Simulation summary

1. PtNiCuAl3 in P3m1, -2.4% uniaxial strain along [1-100]: DFT (r2SCAN) (remark: doubtful) energy relative to the unstrained cell 3.691 meV/atom
2. HgCd4SeTe4 in #160, biaxially strained by +1.5% in the (0001) plane, cell otherwise fixed: SevenNet-l3i5 (machine-learned potential) energy relative to the unstrained cell 4.014 meV/atom, mean in-plane stress, positive in tension 1.177 GPa